Computed values

Calculations on As substituting for Sn in Nb6MoSn (space group Pm-3) (1 in 4) with r2SCAN meta-GGA yield a mean density of states in a window of roughly ±0.4 eV centred on E_F of 0.699 states/eV per atom. Calculations on Zn_Ag in Fe2AgS3 (space group Cmce, #64) (1 in 4) with r2SCAN meta-GGA yield a mean density of states in a window of roughly ±0.4 eV centred on E_F of 0.697 states/eV per atom. With AM05, we obtain for BaMgZn2Al2 (space group P-3m1, #164) a mean density of states in a window of roughly ±0.4 eV centred on E_F of 0.456 states/eV per atom. With HSE06 hybrid DFT, we obtain for La8P3NTe4 (space group R-3m, #166) a mean density of states in a window of roughly ±0.4 eV centred on E_F of 0.322 states/eV per atom. Calculations on Mo2MnCr2Fe (space group C2/m) with GGA-PBEsol yield a mean density of states in a window of roughly ±0.4 eV centred on E_F of 1.288 states/eV per atom and a formation energy referenced to the R-3m phases of Mo2Cr3Fe and Mo2Mn3Fe of -8.205 meV per atom. Calculations on Al_Fe in Mn2FeCo (space group Pmm2, #25) (1 in 8) with HSE06 hybrid DFT yield a mean density of states in a window of roughly ±0.4 eV centred on E_F of 0.652 states/eV per atom. With r2SCAN meta-GGA, we obtain for Si_Al in Ni5Al2Ge (space group C2/m, #12) (1 in 8) (remark: doubtful: the average over energy may be far from the value at the Fermi level itself, and can even change the other way) a mean density of states in a window of roughly ±0.4 eV centred on E_F of 0.524 states/eV per atom. With DFT-LDA, we obtain for LiIrPb2O6 (space group R3) a mean density of states in a window of roughly ±0.4 eV centred on E_F of 0.376 states/eV per atom. With HSE06 hybrid DFT, we obtain for LaNiRhSn2 (space group P4/nmm) a mean density of states in a window of roughly ±0.4 eV centred on E_F of 0.392 states/eV per atom. Calculations on LaRhPdSi2 (space group I-4m2, #119) with r2SCAN meta-GGA yield a mean density of states in a window of roughly ±0.4 eV centred on E_F of 0.692 states/eV per atom. Calculations on Lu_Nb in C15 NbCo2 (space group Fd-3m, #227) (1 in 8) with HSE06 hybrid DFT (remark: doubtful: the cells may be in different spin or electronic states, so their differences needn't come from the stated change) yield a mean density of states in a window of roughly ±0.4 eV centred on E_F of 0.570 states/eV per atom and a total magnetization of the cell of 27.58 μB. Calculations on Nb_Sc (site 2 of 2) in Sc3ZrGa12 (space group P4/mmm, #123) (1 in 6) with BEEF-vdW yield a mean density of states in a window of roughly ±0.4 eV centred on E_F of 0.392 states/eV per atom. Calculations on V_Zn^{×} in ScZnIn2 (space group Cmcm, #63) (32-atom cell) with HISS yield a mean density of states in a window of roughly ±0.4 eV centred on E_F of 0.346 states/eV per atom. With GGA-PBEsol, we obtain for Al_Ni in MnFeCoNi (space group I-4m2, #119) (12.5% Al) a mean density of states in a window of roughly ±0.4 eV centred on E_F of 1.308 states/eV per atom, a spin polarization ratio near the Fermi energy of 23.64 %, a total magnetization of the cell of 32.54 μB and a largest local spin magnetic moment μ_spin of 1.919 μB. Calculations on Pd_Cu in Co3Cu (space group P-6m2, #187) (12.5% Pd) with r2SCAN meta-GGA yield a mean density of states in a window of roughly ±0.4 eV centred on E_F of 0.723 states/eV per atom, a spin polarization ratio near the Fermi energy of -63.91 %, a total magnetization of the cell of 42.71 μB and a largest local spin magnetic moment μ_spin of 1.926 μB. Calculations on LaY2In3 (space group P4/mmm, #123) with r2SCAN meta-GGA yield a mean density of states in a window of roughly ±0.4 eV centred on E_F of 0.558 states/eV per atom. Calculations on CaPt5Sb (space group P-1) with OFR2 yield a mean density of states in a window of roughly ±0.4 eV centred on E_F of 0.608 states/eV per atom. Calculations on Zn_Al in Mo3Co3Al2 (space group R32, #155) (1 in 8) with r²SCAN+SOC yield a mean density of states in a window of roughly ±0.4 eV centred on E_F of 0.847 states/eV per atom. With SCAN, we obtain for Bi substituting for Mo in MoP (space group P3m1) (1 in 18) a mean density of states in a window of roughly ±0.4 eV centred on E_F of 0.376 states/eV per atom. With GAM, we obtain for Sn_i^{×} in InAuNiSn (space group P3m1, #156) (36-atom cell) a mean density of states in a window of roughly ±0.4 eV centred on E_F of 0.440 states/eV per atom. Calculations on Cd_Cu in infinite-layer CaCuO2 (25% Cd) with LDA+U yield a mean density of states in a window of roughly ±0.4 eV centred on E_F of 0.139 states/eV per atom. Calculations on Cd_Au (site 3 of 4) in Au4In3Sb3 (space group P3m1, #156) (25% Cd) with r2SCAN meta-GGA yield a mean density of states in a window of roughly ±0.4 eV centred on E_F of 0.400 states/eV per atom. Calculations on Cd_Ga in BaPd3Ga2 (space group P6/mmm, #191) (1 in 12) with GGA-PBEsol yield a mean density of states in a window of roughly ±0.4 eV centred on E_F of 0.309 states/eV per atom. With WC, we obtain for Hf3Zr3GaBi2 (space group P-62m, #189) a mean density of states in a window of roughly ±0.4 eV centred on E_F of 0.448 states/eV per atom.